Simulation summary

- Fr₂KAmCl₆ (space group Fm-3m, no. 225): r2SCAN+rVV10 formation energy -2.37 eV/atom
- Y₄O₄S₃ (space group Amm2, no. 38): r2SCAN formation energy -3.17 eV/atom
- ZrSe₃ (space group Cmcm, no. 63): r2SCAN+rVV10 formation energy -1.24 eV/atom
- ordered In₀.₅Al₀.₅S (space group C2/m, no. 12): r2SCAN+rVV10 formation energy -0.95 eV/atom
- C₄H₉N₃O₆ (space group P1, no. 1): r2SCAN+rVV10 formation energy -0.57 eV/atom
- TiMoSb₄ (space group Cm, no. 8): r2SCAN formation energy -0.22 eV/atom
- C₁₀H₂₃NOZn (space group P-1, no. 2): r2SCAN+rVV10 formation energy -0.21 eV/atom
- CaScPuO₆ (space group P-31c, no. 163): r2SCAN+U formation energy -3.00 eV/atom
- CdThV₂O₈ (space group I-4m2, no. 119): r2SCAN formation energy -2.81 eV/atom
- Cs₂K₄Be₂O₅ (space group C2/m, no. 12): r2SCAN formation energy -1.82 eV/atom
- C₂₂H₁₈Cr₂HgO₁₀ (space group P-1, no. 2): r2SCAN+rVV10 formation energy -0.37 eV/atom
- TiW2Rh9 (space group P4/mmm): r2SCAN formation energy -0.41 eV/atom
- TiCu5Zn6 (space group Immm): r2SCAN formation energy -0.10 eV/atom
- SrPd₂P₂ (space group P4/mmm, no. 123): r2SCAN formation energy -0.89 eV/atom
- Ba2Pd4InBi3 (space group P-4m2): r2SCAN+rVV10 formation energy -0.70 eV/atom
- Fr₂NaCdF₆ (space group Fm-3m, no. 225): r2SCAN formation energy -2.52 eV/atom
- Rb₂HgZn₂Br₆ (space group P-1, no. 2): r2SCAN+rVV10 formation energy -1.26 eV/atom
- Sr₃ZnRu₂O₉ (space group P2₁/c, no. 14): r2SCAN formation energy -2.14 eV/atom
- V₃RuRh₄ (space group Amm2, no. 38): r2SCAN formation energy -0.37 eV/atom
- YPt₇Ge₂ (space group I4/mmm, no. 139): r2SCAN formation energy -0.71 eV/atom
- Bi₃InMo₂O₁₂ (space group C2/c, no. 15): r2SCAN formation energy -1.82 eV/atom
- Sr₄O₃F₂ (space group C2/m, no. 12): r2SCAN formation energy -3.32 eV/atom
- TlBaNbSe₄ (space group P2₁/m, no. 11): r2SCAN+rVV10 formation energy -1.23 eV/atom
- Ti₅V₈ (space group R-3m, no. 166): r2SCAN formation energy 0.12 eV/atom
- Zr₅C₃As₂ (space group R-3m, no. 166): r2SCAN formation energy -1.12 eV/atom
- La₂Al₃Sn (space group Pmm2, no. 25): r2SCAN formation energy -0.63 eV/atom
- Y₆RhSn₂ (space group P-62m, no. 189): r2SCAN formation energy -0.69 eV/atom
- NaHf₂Te₄ (space group P2/m, no. 10): r2SCAN+rVV10 formation energy -1.01 eV/atom
- Ba₂Au₃Ga (space group Pmm2, no. 25): r2SCAN formation energy -0.75 eV/atom
- BaGd₂Se₄ (space group Pnma, no. 62): r2SCAN+rVV10 formation energy -2.28 eV/atom
- Ti₄CrFe₃ (space group P4/mmm, no. 123): r2SCAN formation energy -0.14 eV/atom
- Hf₂WAl₃ (space group R-3m, no. 166): r2SCAN formation energy -0.40 eV/atom